Rhenium replacing silicon in 4H-silicon carbide (4H polytype, charge 0, spin 1/2, on the hexagonal site of Si, about Cs symmetry, nucleus: C with 3 Si at 1.86 to 1.87 Å and 1 Re at 2.01 Å, 2.01 Å from the atom with the most spin) was studied in HSE06 (remark: a mean over unlike nuclei or directions), where its ¹³C Fermi contact term a equals -11.6 MHz, its dipolar part of the ¹³C hyperfine interaction, (A∥ − A_iso)/2 equals 2.85 MHz, its integrated spin magnetization in the atom's Voronoi volume equals 0.032 electrons, its net s-electron spin within the atom's projector augmented-wave sphere equals -0.002 electrons and its p contribution to the site's PAW-sphere spin magnetisation equals 0.003 electrons.
A substitutional iron impurity in cubic diamond (carbon) (charge +1, spin 1/2, about D2d symmetry, nucleus: C with 4 C at 1.51 to 1.55 Å, 2.56 Å from the atom with the most spin, mean of 8 alike) was studied in HSE06, where its ¹³C Fermi contact term a equals 5.02 MHz, its dipolar part of the ¹³C hyperfine interaction, (A∥ − A_iso)/2 equals 1.37 MHz, its integrated spin magnetization in the atom's Voronoi volume equals 0.002 electrons, its net s-electron spin within the atom's projector augmented-wave sphere equals 0.001 electrons and its p contribution to the site's PAW-sphere spin magnetisation equals 0.002 electrons.